Computed values

Formula	System	Functional	Result
uncharged aqueous species [Ti(C2H4NO2)(OH)3(H2O)]	distorted octahedral, singlet, ligand bound by 1 O on N and 1 carbonyl O, protonated at amide N; ligand, in any protonation state: acetohydroxamate	ωB97M-V/SMD//B3LYP-D4 with no outer waters	HOMO energy -9.193 eV; LUMO energy (may be a diffuse state) 0.700 eV; continuum solvation energy -141.4 kJ/mol; dipole moment 14.35 D
aqueous [Ni(C2H8N2)2(H2O)2]²⁺ ion	octahedral, triplet, ligand bound by 4 amine N; ligand, in any protonation state: ethylenediamine	ωB97M-V/SMD//B3LYP-D4 with no outer waters	HOMO energy -9.133 eV; LUMO energy (may be a diffuse state) 0.650 eV; continuum solvation energy -791.3 kJ/mol; dipole moment (about the center of mass) 3.81 D
aqueous [VF3(H2O)3]⁻	octahedral, quartet	ωB97M-V/SMD//B3LYP-D4 with no outer waters	HOMO energy -6.259 eV; LUMO energy (may be a diffuse state) 0.751 eV; continuum solvation energy -404.2 kJ/mol; dipole moment (about the center of mass) 11.95 D
aqueous [HfF(H2O)7]³⁺	dodecahedral, singlet	ωB97M-V/SMD//B3LYP-D4 with no outer waters	HOMO energy -12.964 eV; LUMO energy (may be a diffuse state) 0.251 eV; continuum solvation energy -1963.6 kJ/mol; dipole moment (about the center of mass) 15.13 D
[V(OH)(H2O)5]+ (solvent: water)	octahedral quartet, three unpaired electrons	ωB97M-V/SMD//B3LYP-D4 with no outer waters	HOMO energy -6.987 eV; LUMO energy (may be a diffuse state) 0.433 eV; continuum solvation energy -360.9 kJ/mol; dipole moment (about the center of mass) 7.64 D
aqueous [Si(C2H3O2)(OH)4]⁻	trigonal bipyramidal, singlet, ligand bound by 1 carboxyl O; ligand, in any protonation state: acetate	ωB97M-V/SMD//B3LYP-D4 with no outer waters	HOMO energy -10.100 eV; LUMO energy (may be a diffuse state) 0.798 eV; continuum solvation energy -272.5 kJ/mol; dipole moment (about the center of mass) 2.28 D
HfCl3(OH)3²⁻ (aq)	octahedral, S = 0	ωB97M-V/SMD//B3LYP-D4 with no outer waters	HOMO energy -9.527 eV; LUMO energy (may be a diffuse state) 0.725 eV; continuum solvation energy -755.9 kJ/mol; dipole moment (about the center of mass) 1.88 D
[Cu(HS)(H2O)4]+ (solvent: water)	square pyramidal, doublet; ligand, in any protonation state: sulfide	ωB97M-V/SMD//B3LYP-D4 with no outer waters	HOMO energy -8.831 eV; LUMO energy (may be a diffuse state) -1.154 eV; continuum solvation energy -346.7 kJ/mol; dipole moment (about the center of mass) 11.88 D
MoO3Cl2(H2O)²⁻ (aq)	singlet state, distorted octahedral geometry	ωB97M-V/SMD//B3LYP-D4 with no outer waters	HOMO energy -9.082 eV; LUMO energy (may be a diffuse state) 0.590 eV; continuum solvation energy -815.2 kJ/mol; dipole moment (about the center of mass) 5.36 D
aqueous [Zr(C2O4)2(H2O)4]	square antiprismatic, singlet, ligand bound by 4 carboxyl O; ligand, in any protonation state: oxalate	ωB97M-V/SMD//B3LYP-D4 with no outer waters	HOMO energy -10.115 eV; LUMO energy (may be a diffuse state) 0.262 eV; continuum solvation energy -447.2 kJ/mol; dipole moment 34.54 D
Pb(C2H4O7P2)(H2O)²⁻ (aq)	distorted pyramidal, with the ion at the apex, singlet, ligand bound by 3 phosphoryl O, protonated at alcohol O; ligand, in any protonation state: 1-hydroxyethane-1,1-diphosphonate	ωB97M-V/SMD//B3LYP-D4 with no outer waters	HOMO energy -9.209 eV; LUMO energy (may be a diffuse state) 0.918 eV; continuum solvation energy -913.7 kJ/mol; dipole moment (about the center of mass) 22.94 D
[Hg(C3H4N2)(OH)(H2O)]+ (solvent: water)	T-shaped, singlet, ligand bound by 1 ring N, protonated at ring N; ligand, in any protonation state: pyrazole	ωB97M-V/SMD//B3LYP-D4 with no outer waters	HOMO energy -10.221 eV; LUMO energy (may be a diffuse state) 0.329 eV; continuum solvation energy -291.8 kJ/mol; dipole moment (about the center of mass) 8.61 D
[Cu(C3H6NO2)(H2O)4]+ (solvent: water)	octahedral, doublet, ligand bound by 1 amine N and 1 carboxyl O; ligand, in any protonation state: L-alaninate	ωB97M-V/SMD//B3LYP-D4 with no outer waters	HOMO energy -9.916 eV; LUMO energy (may be a diffuse state) -0.419 eV; continuum solvation energy -399.0 kJ/mol; dipole moment (about the center of mass) 18.53 D
[Ca(C6H5O7)(H2O)5]⁻ in aqueous solution	dodecahedral, singlet, ligand bound by 1 alcohol OH and 2 carboxyl O, protonated at coordinated alcohol O; ligand, in any protonation state: citrate	ωB97M-V/SMD//B3LYP-D4 with no outer waters	HOMO energy -9.429 eV; LUMO energy (may be a diffuse state) 0.553 eV; continuum solvation energy -491.7 kJ/mol; dipole moment (about the center of mass) 29.04 D
aqueous [WO2(H2PO4)(OH)(H2O)2]	distorted octahedral, singlet, ligand bound by 1 phosphoryl O, protonated at phosphoryl O ×2; ligand, in any protonation state: phosphate	ωB97M-V/SMD//B3LYP-D4 with no outer waters	HOMO energy -10.955 eV; LUMO energy (may be a diffuse state) 0.556 eV; continuum solvation energy -237.2 kJ/mol; dipole moment 19.78 D
aqueous [SbCl2(OH)3]²⁻	roughly square pyramidal, singlet	ωB97M-V/SMD//B3LYP-D4 with no outer waters	HOMO energy -8.512 eV; LUMO energy (may be a diffuse state) 0.948 eV; continuum solvation energy -743.8 kJ/mol; dipole moment (about the center of mass) 4.92 D